Within LAK on r2SCAN geometries, an O atom (bonded to 4 Zn; 3.42 Å from the defect) at an O vacancy holding one H (charge -1; as H on metal; the missing O was bonded to 1 In and 3 Zn; nearest metals In at 1.5 Å, Zn at 1.8 Å, Zn at 1.9 Å, Zn at 2.2 Å and In at 3.3 Å) in amorphous In-Zn oxide (In:Zn = 1:3) (remark: such values missed their lab check; a learned potential made the glass; it may ionize in a larger cell; metals trap two of the electrons, and in HSE06 such forms are almost never as stable as charge +1) is found to have a quadrupole coupling C_Q of ¹⁷O of 2.21 MHz.
An O atom (bonded to 2 In and 1 Zn at 2.04 to 2.15 Å) in amorphous multicomponent oxide with In, Ga and Zn cations in a mole ratio of 1:2:1 (non-defective cell, melt-quench realization 5) was studied in r2SCAN with semicore states (remark: such values missed their lab check; a learned potential made the glass), where its quadrupole coupling C_Q of ¹⁷O equals -2.76 MHz.
An O atom (bonded to 2 In and 1 Zn; 3.86 Å from the defect) at an O vacancy (charge 0; the missing O was bonded to 3 In and 1 Zn; nearest metals In at 2.0 Å, In at 2.2 Å, In at 2.5 Å, Zn at 3.3 Å and In at 3.5 Å) in amorphous oxide of In and Zn in the atomic ratio 5:1 was studied in HSE06 on r2SCAN geometries (remark: such values missed their lab check; a learned potential made the glass; it may ionize in a larger cell), where its quadrupole coupling C_Q of ¹⁷O equals 4.10 MHz.
An O atom (bonded to 1 In and 2 Ga; to 2 In and 2 Ga without the defect; 3.15 Å from the defect) at an O vacancy (charge +2; the missing O was bonded to 2 In and 1 Ga; nearest metals Ga at 2.1 Å, In at 2.5 Å, In at 2.7 Å, In at 3.1 Å and In at 3.2 Å) in amorphous In-Ga oxide (In:Ga = 3:1) was studied in HSE06 on r2SCAN geometries (remark: such values missed their lab check; a learned potential made the glass), where its quadrupole coupling C_Q of ¹⁷O equals 4.32 MHz.
An O atom (bonded to 1 In and 2 Ga; 2.58 Å from the defect) at an O vacancy (charge +2; the missing O was bonded to 2 Ga; nearest metals Ga at 2.2 Å, Ga at 2.7 Å, Ga at 2.9 Å, In at 3.4 Å and In at 3.5 Å) in amorphous oxide of In and Ga in the atomic ratio 1:2 was studied in r2SCAN (remark: such values missed their lab check; a learned potential made the glass), where its quadrupole coupling C_Q of ¹⁷O equals 5.36 MHz and its field-gradient asymmetry η equals 0.64.
Within HSE06 on r2SCAN geometries, an O atom (bonded to 2 Ga and 2 Zn; to 2 Ga and 1 Zn without the defect; 2.93 Å from the defect) at an O vacancy holding one H (charge +1; as H on metal; the missing O was bonded to 1 Ga and 2 Zn; nearest metals Zn at 1.6 Å, Zn at 1.9 Å, Ga at 2.8 Å, Ga at 3.2 Å and Ga at 3.4 Å) in amorphous Ga-Zn oxide (Ga:Zn = 1:1) (remark: such values missed their lab check; a learned potential made the glass; includes a lasting rearrangement of the glass; the sign means little, as η is near 1) is found to have a quadrupole coupling C_Q of ¹⁷O of -3.38 MHz.
Within HSE06 on r2SCAN geometries, an O atom (bonded to 3 Zn; 3.05 Å from the defect) at an O vacancy holding two H (charge +2; as one H on metal and a hydroxyl; the missing O was bonded to 1 Ga and 3 Zn; nearest metals Zn at 1.7 Å, Zn at 2.0 Å, Zn at 2.9 Å, Ga at 3.0 Å and Zn at 3.1 Å) in amorphous Ga-Zn oxide (Ga:Zn = 1:2) (remark: such values missed their lab check; a learned potential made the glass; includes a lasting rearrangement of the glass; the sign means little, as η is near 1) is found to have a quadrupole coupling C_Q of ¹⁷O of 4.25 MHz.
Within LAK on r2SCAN geometries, an O atom (bonded to 3 In and 1 Zn; 1.68 Å from the defect) at interstitial H (charge -1; as a hydroxyl; nearest metals In at 2.6 Å, Zn at 2.6 Å, Zn at 2.6 Å, In at 2.7 Å and In at 2.8 Å) in amorphous In-Ga-Zn oxide (In:Ga:Zn = 2:1:2) (remark: such values missed their lab check; a learned potential made the glass; it may ionize in a larger cell; metals trap two of the electrons, and in HSE06 such forms are almost never as stable as charge +1; the sign means little, as η is near 1) is found to have a quadrupole coupling C_Q of ¹⁷O of -2.37 MHz.
An O atom (bonded to 1 In, 1 Ga and 1 Zn; to 2 In, 1 Ga and 1 Zn without the defect; 1.89 Å from the defect) at interstitial H (charge -1; as a hydroxyl; nearest metals In at 2.4 Å, Ga at 2.5 Å, In at 2.5 Å, In at 2.6 Å and Zn at 2.7 Å) in amorphous multicomponent oxide with In, Ga and Zn cations in a mole ratio of 4:1:1 was studied in r2SCAN (remark: such values missed their lab check; a learned potential made the glass; it may ionize in a larger cell; metals trap two of the electrons, and in HSE06 such forms are almost never as stable as charge +1; includes a lasting rearrangement of the glass), where its quadrupole coupling C_Q of ¹⁷O equals 4.48 MHz and its field-gradient asymmetry η equals 0.78.
Within r2SCAN, an O atom (bonded to 2 In, 1 Ga and 1 Zn; 3.38 Å from the defect) at an O vacancy holding one H (charge +1; as H on metal; the missing O was bonded to 2 In, 1 Ga and 1 Zn; nearest metals Ga at 1.8 Å, Zn at 2.1 Å, In at 2.2 Å, In at 2.5 Å and In at 3.4 Å) in amorphous multicomponent oxide with In, Ga and Zn cations in a mole ratio of 3:2:1 (remark: such values missed their lab check; a learned potential made the glass) is found to have a quadrupole coupling C_Q of ¹⁷O of 1.60 MHz and a field-gradient asymmetry η of 0.85.
Within LAK on r2SCAN geometries, an O atom (bonded to 3 In and 1 Ga; 2.98 Å from the defect) at interstitial H (charge -1; as a hydroxyl; nearest metals Ga at 2.3 Å, Zn at 2.6 Å, In at 2.7 Å, Ga at 2.8 Å and In at 2.8 Å) in amorphous multicomponent oxide with In, Ga and Zn cations in a mole ratio of 3:1:2 (remark: such values missed their lab check; a learned potential made the glass; it may ionize in a larger cell; metals trap two of the electrons, and in HSE06 such forms are almost never as stable as charge +1) is found to have a quadrupole coupling C_Q of ¹⁷O of 3.42 MHz.
Within HSE06 on r2SCAN geometries, an O atom (bonded to 1 In and 3 Zn; 3.74 Å from the defect) at interstitial H (charge +1; as a hydroxyl; nearest metals Zn at 2.4 Å, Zn at 2.4 Å, Zn at 2.5 Å, In at 2.7 Å and Zn at 2.7 Å) in amorphous oxide of In and Zn in the atomic ratio 1:5 (remark: such values missed their lab check; a learned potential made the glass) is found to have a quadrupole coupling C_Q of ¹⁷O of -2.57 MHz.
An O atom (bonded to 1 In and 2 Zn; 2.98 Å from the defect) at an O vacancy (charge +2; the missing O was bonded to 2 In and 2 Zn; nearest metals In at 2.4 Å, In at 2.7 Å, Zn at 2.7 Å, Zn at 2.7 Å and Zn at 2.7 Å) in amorphous In-Zn oxide (In:Zn = 1:1) was studied in r2SCAN (remark: such values missed their lab check; a learned potential made the glass), where its quadrupole coupling C_Q of ¹⁷O equals -3.93 MHz and its field-gradient asymmetry η equals 0.88.
An O atom (bonded to 2 In and 1 Ga; 3.41 Å from the defect) at interstitial H (charge +1; as a hydroxyl; nearest metals In at 2.5 Å, In at 2.6 Å, In at 2.6 Å, In at 2.8 Å and In at 3.1 Å) in amorphous In-Ga-Zn oxide (In:Ga:Zn = 10:1:1) was studied in HSE06 on r2SCAN geometries (remark: such values missed their lab check; a learned potential made the glass; includes a lasting rearrangement of the glass), where its quadrupole coupling C_Q of ¹⁷O equals 5.29 MHz.
An O atom (bonded to 3 Ga; 2.79 Å from the defect) at an O vacancy holding one H (charge +1; as H on metal; the missing O was bonded to 3 Ga; nearest metals Ga at 1.6 Å, Ga at 1.9 Å, Ga at 2.3 Å, Ga at 3.2 Å and Ga at 3.6 Å) in amorphous oxide of Ga and Zn in the atomic ratio 5:1 was studied in HSE06 on r2SCAN geometries (remark: such values missed their lab check; a learned potential made the glass; includes a lasting rearrangement of the glass), where its quadrupole coupling C_Q of ¹⁷O equals 6.00 MHz.
Within HSE06 on r2SCAN geometries, an O atom (bonded to 1 Ga and 2 Zn; 3.37 Å from the defect) at interstitial H (charge -1; as a hydroxyl; nearest metals Ga at 2.5 Å, Zn at 2.5 Å, In at 3.0 Å, In at 3.0 Å and Ga at 3.0 Å) in amorphous multicomponent oxide with In, Ga and Zn cations in a mole ratio of 1:3:6 (remark: such values missed their lab check; a learned potential made the glass; it may ionize in a larger cell; metals trap two of the electrons, and in HSE06 such forms are almost never as stable as charge +1) is found to have a quadrupole coupling C_Q of ¹⁷O of 4.67 MHz.
An O atom (bonded to 1 In and 2 Ga at 1.85 to 2.09 Å) in amorphous multicomponent oxide with In, Ga and Zn cations in a mole ratio of 1:4:1 (non-defective cell, melt-quench realization 3) was studied in LAK on r2SCAN geometries (remark: such values missed their lab check; a learned potential made the glass), where its quadrupole coupling C_Q of ¹⁷O equals 5.17 MHz.
An O atom (bonded to 3 In and 1 Ga; 2.69 Å from the defect) at an O vacancy with one H 2.3 Å away (charge -1; as H on metal; the missing O was bonded to 1 In and 2 Ga; the metals nearest to the vacant site are Ga at 1.7 Å, In at 1.7 Å, Ga at 2.2 Å, Zn at 3.2 Å and In at 3.2 Å) in amorphous multicomponent oxide with In, Ga and Zn cations in a mole ratio of 2:1:1 was studied in LAK on r2SCAN geometries (remark: such values missed their lab check; a learned potential made the glass; it may ionize in a larger cell; metals trap two of the electrons, and in HSE06 such forms are almost never as stable as charge +1), where its quadrupole coupling C_Q of ¹⁷O equals 3.27 MHz.
Within r2SCAN with semicore states, an O atom (bonded to 3 In at 2.10 to 2.18 Å) in amorphous oxide of In and Ga in the atomic ratio 1:1 (non-defective cell, melt-quench realization 7) (remark: such values missed their lab check; a learned potential made the glass) is found to have a quadrupole coupling C_Q of ¹⁷O of 5.73 MHz.
Within r2SCAN, an O atom (bonded to 3 In; 3.95 Å from the defect) at an O vacancy (charge 0; the missing O was bonded to 2 In and 1 Ga; nearest metals Ga at 1.6 Å, In at 2.0 Å, In at 2.6 Å, In at 3.1 Å and In at 3.4 Å) in amorphous oxide of In and Ga in the atomic ratio 2:1 (remark: such values missed their lab check; a learned potential made the glass) is found to have a quadrupole coupling C_Q of ¹⁷O of 5.59 MHz and a field-gradient asymmetry η of 0.34.
Within r2SCAN with semicore states, an O atom (bonded to 2 In and 2 Zn at 1.96 to 2.20 Å) in amorphous In-Zn oxide (In:Zn = 1:2) (defect-free, quenched sample 3) (remark: such values missed their lab check; a learned potential made the glass) is found to have a quadrupole coupling C_Q of ¹⁷O of 2.55 MHz.
Within LAK on r2SCAN geometries, an O atom (bonded to 4 In at 2.08 to 2.29 Å) (the higher in coupling of 2 such) in amorphous In2O3 (defect-free, quenched sample 6) (remark: such values missed their lab check; a learned potential made the glass) is found to have a quadrupole coupling C_Q of ¹⁷O of 2.12 MHz.
An O atom (bonded to 1 In and 2 Ga; 2.99 Å from the defect) at interstitial H (charge -1; as H on metal; nearest metals In at 1.9 Å, In at 1.9 Å, In at 2.8 Å, Ga at 3.0 Å and Ga at 3.1 Å) in amorphous In-Ga-Zn oxide (In:Ga:Zn = 2:3:1) was studied in r2SCAN (remark: such values missed their lab check; a learned potential made the glass; usually not the lowest form at this charge; includes a lasting rearrangement of the glass), where its quadrupole coupling C_Q of ¹⁷O equals 4.74 MHz and its field-gradient asymmetry η equals 0.53.
An O atom (bonded to 3 Ga at 1.81 to 1.98 Å) in amorphous oxide of In and Ga in the atomic ratio 1:5 (non-defective cell, melt-quench realization 7) was studied in LAK on r2SCAN geometries (remark: such values missed their lab check; a learned potential made the glass), where its quadrupole coupling C_Q of ¹⁷O equals 5.54 MHz.